Al substituting for Ru at the coincidence interface of RuAl(110) with Si-terminated 3C-SiC(111), one antisite atom per 1.64 nm², matched at 13:20 surface cells, rotated by 16.1°, SiC strained by 0.8% and -1.3% | r²SCAN (remark: this method missed its lab check; an idealized interface, with no sites tried inside the SiC; the host has moments that may be an artifact; includes a transfer of charge that parted faces wouldn't have) | Rice–Wang ΔW_sep per antisite atom, antisite on the SiC fracture surface (negative = embrittling): 0.59 eV | ΔW_sep, antisite on the SiC fracture surface, per unit area: 0.06 J/m^2